formula	space group	functional	result
Fe₅O₂F₈	No. 4	r²SCAN+U	per-atom electron population of the occupied Fe(3d) states 5.9; normalized first moment of the occupied Fe 3d projected density of states about the VBM -4.86 eV; per-atom electron population of the occupied O(2p) states 5.2; normalized first moment of the occupied O 2p projected density of states about the VBM -3.65 eV; per-atom electron population of the occupied F(2p) states 5.7; normalized first moment of the occupied F 2p projected density of states about the VBM -5.84 eV
LaCu₂In₄	No. 62	r²SCAN	per-atom electron population of the occupied La(5d) states 2.4; DOS-weighted average of E − E_F over occupied La 5d states -2.52 eV; per-atom electron population of the occupied La(4f) states 0.2; DOS-weighted average of E − E_F over occupied La 4f states -1.44 eV; per-atom electron population of the occupied Cu(3d) states 9.7; DOS-weighted average of E − E_F over occupied Cu 3d states -3.30 eV
Sr₅Ge₂P₆	No. 55	r²SCAN+rVV10	per-atom electron population of the occupied Ge(4s) states 1.3; DOS-weighted average of E − E_F over occupied Ge 4s states -9.51 eV; per-atom electron population of the occupied Ge(4p) states 2.5; per-atom electron population of the occupied P(3p) states 4.4; DOS-weighted average of E − E_F over occupied P 3p states -2.00 eV
BaBe2(AsO4)2	P-3m1	r²SCAN	per-atom electron population of the occupied Ba(5p) states 6.0; normalized first moment of the occupied Ba 5p projected density of states about the VBM -10.60 eV; per-atom electron population of the occupied As(4s) states 0.5; normalized first moment of the occupied As 4s projected density of states about the VBM -8.57 eV; per-atom electron population of the occupied As(4p) states 1.2; normalized first moment of the occupied As 4p projected density of states about the VBM -4.76 eV
CaLaNi₁₀	No. 47	r²SCAN	per-atom electron population of the occupied La(5d) states 2.6; DOS-weighted average of E − E_F over occupied La 5d states -2.92 eV; per-atom electron population of the occupied La(4f) states 0.3; DOS-weighted average of E − E_F over occupied La 4f states -1.83 eV; per-atom electron population of the occupied Ni(3d) states 8.9; DOS-weighted average of E − E_F over occupied Ni 3d states -1.88 eV
BaPb₂S₃	No. 71	r²SCAN+rVV10	per-atom electron population of the occupied Ba(5p) states 6.0; normalized first moment of the occupied Ba 5p projected density of states about the VBM -12.18 eV; per-atom electron population of the occupied Pb(6s) states 1.9; normalized first moment of the occupied Pb 6s projected density of states about the VBM -6.92 eV; per-atom electron population of the occupied Pb(6p) states 1.6; per-atom electron population of the occupied S(3p) states 4.9
Y₁₆Ru₅In₁₄	No. 10	r²SCAN	per-atom electron population of the occupied In(5p) states 2.2; DOS-weighted average of E − E_F over occupied In 5p states -2.12 eV
LaPd₂GaGe	No. 129	r²SCAN	per-atom electron population of the occupied Ga(4s) states 1.1; DOS-weighted average of E − E_F over occupied Ga 4s states -6.39 eV; per-atom electron population of the occupied Ga(4p) states 2.1; DOS-weighted average of E − E_F over occupied Ga 4p states -2.68 eV; per-atom electron population of the occupied Ge(4s) states 1.4; DOS-weighted average of E − E_F over occupied Ge 4s states -8.89 eV
DyMgPd	No. 189	r²SCAN	per-atom electron population of the occupied Dy(5d) states 2.2; DOS-weighted average of E − E_F over occupied Dy 5d states -2.11 eV; per-atom electron population of the occupied Pd(4d) states 9.4; DOS-weighted average of E − E_F over occupied Pd 4d states -3.51 eV
SrBON	No. 14	r²SCAN	per-atom electron population of the occupied B(2p) states 1.2; normalized first moment of the occupied B 2p projected density of states about the VBM -4.09 eV; per-atom electron population of the occupied O(2p) states 5.1; normalized first moment of the occupied O 2p projected density of states about the VBM -3.02 eV; per-atom electron population of the occupied N(2p) states 4.4; normalized first moment of the occupied N 2p projected density of states about the VBM -2.21 eV
MgZrNi2Sb2	I-42d	r²SCAN	per-atom electron population of the occupied Zr(4d) states 3.2; normalized first moment of the occupied Zr 4d projected density of states about the VBM -2.78 eV; per-atom electron population of the occupied Ni(3d) states 9.0; normalized first moment of the occupied Ni 3d projected density of states about the VBM -2.38 eV; per-atom electron population of the occupied Sb(5s) states 1.6; normalized first moment of the occupied Sb 5s projected density of states about the VBM -10.39 eV
Sr₄Ag	No. 43	r²SCAN	per-atom electron population of the occupied Ag(4d) states 9.9; DOS-weighted average of E − E_F over occupied Ag 4d states -5.33 eV
Pd₂ZnIn	No. 123	r²SCAN	per-atom electron population of the occupied Pd(4d) states 9.5; DOS-weighted average of E − E_F over occupied Pd 4d states -3.31 eV; per-atom electron population of the occupied Zn(3d) states 10; DOS-weighted average of E − E_F over occupied Zn 3d states -7.52 eV; per-atom electron population of the occupied In(5s) states 1.1; DOS-weighted average of E − E_F over occupied In 5s states -6.78 eV
PdAu₂Zn₆	No. 71	r²SCAN	per-atom electron population of the occupied Pd(4d) states 9.6; DOS-weighted average of E − E_F over occupied Pd 4d states -3.15 eV; per-atom electron population of the occupied Au(5d) states 9.8; DOS-weighted average of E − E_F over occupied Au 5d states -5.00 eV; per-atom electron population of the occupied Zn(3d) states 10; DOS-weighted average of E − E_F over occupied Zn 3d states -7.47 eV
Ba₂PdPt₂	No. 15	r²SCAN	per-atom electron population of the occupied Ba(5p) states 6.0; DOS-weighted average of E − E_F over occupied Ba 5p states -13.53 eV; per-atom electron population of the occupied Pd(4d) states 9.5; DOS-weighted average of E − E_F over occupied Pd 4d states -2.31 eV; per-atom electron population of the occupied Pt(5d) states 9.3; DOS-weighted average of E − E_F over occupied Pt 5d states -2.62 eV
Ag₃Au₄Ge	No. 139	r²SCAN	per-atom electron population of the occupied Ag(4d) states 9.9; DOS-weighted average of E − E_F over occupied Ag 4d states -4.72 eV; per-atom electron population of the occupied Au(5d) states 9.7; DOS-weighted average of E − E_F over occupied Au 5d states -4.48 eV; per-atom electron population of the occupied Ge(4s) states 1.8; DOS-weighted average of E − E_F over occupied Ge 4s states -8.20 eV